Simulation summary

Task: estimate the RPBE//r²SCAN+rVV10 result for the reaction Mg* + 2 Cl* + 2 NH3(g) → Mg vacancy + Mg(NH2)2(g) + 2 HCl(g) at a top Mg atom (originally bonded to 5 Cl) on MgCl2(10-14) (1.56 nm² cell) (remark: r2SCAN+rVV10 missed its lab check on which materials etch).
Answer: overall reaction energy per atom removed 4.96 eV

Task: estimate the r²SCAN+rVV10 result for the reaction Hf* + 4 F* + 2 PEt3(g) → Hf vacancy + HfF4(PEt3)2(g) at a top Hf atom (originally bonded to 6 F) on HfF$_{4}$(100) facet (cell area 1.52 nm²) (remark: not checked against measurements).
Answer: overall reaction energy per atom removed 1.69 eV

Q: What does r²SCAN+rVV10 give for the reaction Al* + 3 F* + 2 HCOOH(g) → Al vacancy + AlF(HCOO)2(g) + 2 HF(g) at a top Al atom (originally bonded to 5 F) on α-AlF$_{3}$(01$\bar{1}$2) at its fivefold-coordinated site (cell area 1.92 nm²) (remark: this method missed its lab check on which materials etch)?
A: The overall reaction energy per atom removed is 5.46 eV.

Task: estimate the rev-vdW-DF2//r²SCAN+rVV10 result for the reaction Zr* + 4 F* + 2 HCl(g) → Zr vacancy + ZrF2Cl2(g) + 2 HF(g) at a top Zr atom (originally bonded to already come out onto the surface, 6.4 Å from its site, and has 6 F) on fluorinated ($\bar{1}$11) facet of m-ZrO$_{2}$ carrying 18.0 F per square nanometre (on a reconstructed surface, cell area 1.33 nm²) (remark: r2SCAN+rVV10 missed its lab check on which materials etch; the surface has many rebuilt forms, and lower ones may exist; the surface is metastable, as it has a lower form).
Answer: overall reaction energy per atom removed 2.47 eV

Q: What does ωB97M-V//r²SCAN+rVV10 give for the reaction Zr* + 4 F* + 3 HCl(g) → Zr vacancy + ZrFCl3(g) + 3 HF(g) at a top Zr atom (originally bonded to 6 F) on β-ZrF4(-111) (1.80 nm² cell) (remark: r2SCAN+rVV10 missed its lab check on which materials etch)?
A: The overall reaction energy per atom removed is 3.40 eV.

Task: estimate the ωB97M-V//r²SCAN+rVV10 result for the etch reaction 1/2 Al2O3(s) + 3 HCl(g) + 2 PMe3(g) → AlCl3(PMe3)2(g) + 1.5 H2O(g) of Al$_{2}$O$_{3}$ bulk phase (R-3c) (remark: only r2SCAN+rVV10 has a lab check's verdict).
Answer: overall reaction energy per atom removed -0.75 eV

Task: estimate the ωB97M-V//r²SCAN+rVV10 result for the etch reaction NiCl2(s) + 2 NH3(g) → NiCl2(NH3)2(g) of NiCl$_{2}$ bulk phase (R-3m) (remark: only r2SCAN+rVV10 has a lab check's verdict; another spin state is close in energy).
Answer: overall reaction energy per atom removed 0.32 eV

Q: What does ωB97M-V//r²SCAN+rVV10 give for the reaction Co* + 2 Cl* + pyridine(g) → Co vacancy + CoCl2(py)(g) (py = pyridine) at a top Co atom (originally bonded to 5 Cl) on CoCl$_{2}$(10$\bar{1}$4) facet (cell area 1.49 nm²) (remark: not checked against measurements)?
A: The overall reaction energy per atom removed is 1.76 eV.